Formula; Theory; Remark; Result
the reaction Al(C2H5)Br* → Al(C2H5)* + Br* on Al-terminated D023-ZrAl3(110); harmonic transition-state theory on r2SCAN+rVV10//rev-vdW-DF2; the same calculation in rev-vdW-DF2 missed its lab check on barriers; "log10(k_f/s⁻¹) at 200 °C 11.5; log10(k_f/s⁻¹) at 300 °C 11.6; log10(k_f/s⁻¹) at 400 °C 11.8; log10 k_b (s⁻¹ per site, unit coverages) at 300 °C 10.3"
surface reaction CH3N(C)CH2CHCH2_ads → CH3N(C)CH2CCH2_ads + H_ads on single-crystal Ni(111); harmonic transition-state theory on rev-vdW-DF2; this method missed its lab check on barriers; "log10(k_f/s⁻¹) at 200 °C 7.4; log10(k_f/s⁻¹) at 300 °C 8.5; log10(k_f/s⁻¹) at 400 °C 9.2; log10 k_b (s⁻¹ per site, unit coverages) at 300 °C 8.0"
the reaction SiCl3OC(CH3)(CHC(CH3)(O))* → SiCl2OC(CH3)(CHC(CH3)(O))* + Cl* on Ni/Si-terminated NiSi(010) (axes b < a < c); harmonic transition-state theory on RPBE//rev-vdW-DF2; "a lower, chelated state may have been missed; may include a sideways shift of the top layer, which this method favours"; "log10(k_f/s⁻¹) at 200 °C 6.0; log10(k_f/s⁻¹) at 300 °C 7.2; log10(k_f/s⁻¹) at 400 °C 8.0"
reaction Al(N(CH3)2)2I* → Al(N(CH3)2)I* + N(CH3)2* on Al/Cu-terminated η2-CuAl(001) (axes b < c < a); harmonic transition-state theory on r2SCAN+rVV10//rev-vdW-DF2; "the same calculation in rev-vdW-DF2 missed its lab check on barriers; the barrier may be too low, as DFT didn't follow the whole path"; "log10(k_f/s⁻¹) at 200 °C 2.5; log10(k_f/s⁻¹) at 300 °C 4.5; log10(k_f/s⁻¹) at 400 °C 5.9; log10 k_b (s⁻¹ per site, unit coverages) at 300 °C 6.8; log10 of the reactive uptake coefficient per gas-surface collision at T = 300 °C 0.0"